Simulation summary

| Crystal | System | Functional | Remark | Longest Al-C bond length in the adsorbate [Å] | Longest intra-adsorbate C-C bond length [Å] |
|---|---|---|---|---|---|
| Al(C2H5)3 adsorbed on Al/Sc-terminated Al3Sc(111) precovered with 2.5 (MeCp) per nm² | 2.03 nm² of surface per periodic cell | rev-vdW-DF2 | the surface itself rearranges; may include a further rebuilding of the surface | 2.00 | 1.54 |